Calculated properties

the gas-phase protolysis Ru(Me-amd)2(CO)2 + HN(CH3)2 → Ru(N(CH3)2)(Me-amd)(CO)2 + HMe-amd (HMe-amd: N,N'-dimethylacetamidine, Me-amd: N,N'-dimethylacetamidinate) was studied in ωB97X-V, where its Ru-N distance (new bond in the first product) equals 1.94 Å, its Ru-N Mayer bond order (new bond in the first product) equals 0.82 and its Hirshfeld charge on the Ru in the first product equals 0.42 e.